Simulation summary

| Formula | Space group | System | Theory | Remark | Result |
|---|---|---|---|---|---|
| bare Si(111), with adatoms and rest atoms (2×2) | - | N atom (bonded to 2 H and C) of intact adsorbed aniline, coverage 0.65 per nm² | PBEsol ΔSCF on r2SCAN+rVV10 geometries | the real surface's full reconstruction is left out | N 1s core ionization energy (relative to the vacuum level of the surface with no adsorbate, calibrated using one experimental peak) 404.20 eV |
| 2H-moly disulfide | #194 | hydrogen at an interstitial site, overall spin moment 0 μB when the defect charge is +1, 1 μB when it is 0 | r²SCAN | one vibration describes it poorly; such values missed their lab check | electron–phonon coupling strength (Huang–Rhys factor) in charge state +1, from the geometry of charge state 0 9.1; effective mode energy in charge state +1, one-dimensional +1/0 configuration coordinate 64 meV; effective mode energy in charge state 0, one-dimensional +1/0 configuration coordinate 62 meV |
| SiO2 on the polar faces of 4H-SiC (model 4) | - | C atom (bonded to 1 C at 1.52 Å and 3 Si at 1.96 to 2.01 Å; 1.6 Å from the defect's centre; 1.3 Å into the 4H-SiC from the interface at the Si face (0001) of 4H-SiC) at a regular C-C bond with added F (charge +1; 0.2 Å into the 4H-SiC from the interface at the Si face (0001) of 4H-SiC) in a stack | PBEsol ΔSCF on HSE06 geometries | atoms' shifts narrowly missed their lab check; one small model of the interface; the passivant doesn't stay bonded at the defect; a bond of the stack has broken; the named bond stays whole, and another breaks | shift in the carbon 1s core-electron binding energy from its mean inside the pristine 4H-SiC 1.56 eV; carbon 1s chemical shift excluding final-state screening, referred to the average photoemission line inside the defect-free SiC (4H polytype) 1.60 eV; core-hole screening component of the carbon 1s XPS shift from the mean peak position inside the 4H-SiC without the defect -0.04 eV |
| reaction Ir(EtCp)(cod)* + O* → Ir(cyclo[CCH2CH2CHCHCH2CH2CH])(EtCp)* + OH* on Ir(111) precovered with 5.0 O per nm² | - | 1.61 nm² cell, cod: 1,5-cyclooctadiene | r2SCAN+rVV10//rev-vdW-DF2 | the same calculation in rev-vdW-DF2 missed its lab check on clean surfaces' barriers; a lower path, on which other bonds change too, may exist; only an estimate, as no saddle converged | transition-state energy relative to the separately adsorbed reactants 0.90 eV |
| W on the Al site at the coincidence interface between NiAl(110) and O-terminated α-quartz SiO2(0001) | - | Al-site substitutional solute 3.5 Å off the interface plane, 1 solute per 1.74 nm², 15:8 surface-cell ratio, 30° in-plane rotation, SiO2 under 2.9% and 0.8% strain | r²SCAN | not checked against measurements; an idealized interface, with no sites tried inside the SiO2; the partner has distorted | ΔE_seg from a substitutional site in bulk NiAl (negative = attractive) -0.71 eV |
| beta-gallium sesquioxide | - | vacancy–titanium complex (V_O–Ti_Ga), with the Ga site 6-coordinated by O (⟨d⟩ = 2.00 Å) and the O site 3-coordinated by Ga (⟨d⟩ = 1.87 Å), net spin moment 1 μ_B at q = +2, 0 μ_B at q = +1, q = +2 metastable | r²SCAN | one charge is never the lowest (negative U); the pair isn't bound at some charges; such values missed their lab check | photoluminescence linewidth at 0 K for recombination of a conduction-band electron with the defect in charge state +2 0.51 eV |
| splitting of Zr(OH)3-OZr(OH)3 (model cluster for ZrO2) at its Zr–O bond by the HF2⁻ anion together with the NH4⁺ cation in aqueous medium | - | +3 explicit H2O, 1 M etchant in already associated form, alternative to the lowest route found, entering ligand binds the metal first | ωB97M-V/C-PCM//B3LYP-D4 | this method missed its lab check; the metal has fewer neighbors than in many solids, so may react far more easily than its film; the metal may hold too few waters; ωB97M-V's barriers on metals are below measured ones; forms with a further bridge, which can be much lower, were left out | ΔG‡ at 25 °C (maximum rise in G from the reactants or any prior minimum) 63.1 kJ mol⁻¹ |
| amorphous In-Ga-O with In:Ga = 1:1 | - | Ga atom (bonded to 4 O at 1.83 to 1.89 Å), non-defective cell, melt-quench realization 5 | LAK on r2SCAN geometries | such values missed their lab check; a learned potential made the glass; the sign means little, as η is near 1 | C_Q(⁷¹Ga) -11.9 MHz |